Simulation summary

Formula & Symmetry & System & Functional & Remark & Result \\
\hline
Ag4Cd2Si2SeS7 & Pm & - & LAK & doubtful: it includes the strain energy of another functional's geometry & E$_f$ -0.6 eV atom⁻¹ \\
orthorhombic Ba$_2$CuO$_3$ & Immm, orthorhombic & - & DFT (r2SCAN) & - & cell parameter a 3.801 angstrom; cell length b 4.117 angstrom; length of lattice vector c 13.05 angstrom; density ρ 6.281 g/cm³; mean nearest-neighbour distance 2.195 angstrom; smallest first-neighbour distance of copper 1.914 angstrom \\
Ba2LaNbO6 & C2/m & +1% uniaxial strain along [010] & hybrid DFT (HSE06) & - & calculated minimum direct energy gap 4.659 eV \\
Ti2HfRh3 & P4/mmm & on the lattice of Ti2NbRh3 & hybrid DFT (HSE06) & - & calculated VBM–CBM gap 0.0 eV \\
rhombohedral CaMnF$_6$ & R$\bar{3}$, rhombohedral & ε_[0001] = -4.5%, uniaxial & DFT-LDA & - & total magnetic moment per atom 0.4 μB per atom \\
rhombohedral ordered SnS$_{0.2}$Se$_{0.6}$Te$_{0.2}$ & R3m, rhombohedral & - & hybrid DFT (HSE06) & - & E$_f$ -0.4 eV atom⁻¹ \\
orthorhombic NaBa$_2$TaO$_5$ & Immm, orthorhombic & - & MACE-MPA-0 (machine-learned potential) & without LO-TO splitting & ω$_{max}$(Γ) 654 cm⁻¹ \\
rhombohedral ordered In$_{0.25}$Ga$_{0.75}$As$_{0.5}$Sb$_{0.5}$ & R3m, rhombohedral & (11$\bar{2}$0) in-plane biaxial strain of +3%, no out-of-plane cell relaxation & DFT (PBEsol) & - & lowest optical-branch frequency at the BZ center (negative for an imaginary mode) 33.18 cm⁻¹ \\
rhombohedral strontium carbonate & R3m, rhombohedral & biaxially strained by -2.25% in the (11$\bar{2}$0) plane & mBJ & - & calculated VBM–CBM gap 7.0 eV \\
B19 TiAu & Pmma & +1.5% biaxial strain in the (001) plane & DFT (r2SCAN) & - & total magnetic moment per atom 0.6 μB per atom \\
monoclinic TlFeS$_2$ & C2/m, monoclinic & - & DFT (r2SCAN) & not the ground state; doubtful & electronic DOS in a window of about ±0.4 eV centered on the Fermi energy 0.681 states/eV per atom \\
cubic potassium hexaiodotellurate & Fm$\bar{3}$m, cubic & - & LDA (VWN) & - & conduction-band effective mass 0.25 m_e \\
orthorhombic Ti$_3$Ir$_2$ZnGaAl$_2$ & Amm2, orthorhombic & - & SevenNet-l3i5 (machine-learned potential) & - & shear modulus (VRH average) 40.36 GPa; Young's modulus E in the Hill approximation 110.6 GPa; polycrystalline Poisson's ratio ν (Hill average) 0.370; longitudinal wave speed c$_L$ in a polycrystal 4.770 km s⁻¹; polycrystalline transverse sound velocity 2.165 km s⁻¹; Debye temperature Θ$_D$ from the average sound velocity 292.3 K \\
rhombohedral Zn$_3$MoO$_6$ & R3, rhombohedral & biaxially strained by +2% in the (0001) plane & DFT (r2SCAN) & - & cell parameter a 5.287 angstrom; density ρ 5.612 g/cm³; mean nearest-neighbour distance 1.876 angstrom; smallest first-neighbour distance of molybdenum 1.783 angstrom; distance from molybdenum to the furthest atom in its first coordination sphere 1.783 angstrom \\
tetragonal ordered LiCaAs$_{0.5}$P$_{0.5}$ & P$\bar{4}$m2, tetragonal & - & DFT (PBEsol) & - & bulk modulus K 42 GPa \\
MgGeS3 & R-3 & - & hybrid DFT (HSE06) & - & density ρ 3.397 g/cm³; mean nearest-neighbour distance 2.407 angstrom; cell parameter a 6.171 angstrom; length of lattice vector c 17.17 angstrom; average nearest-neighbor distance at the 4-coordinate S site 2.495 angstrom \\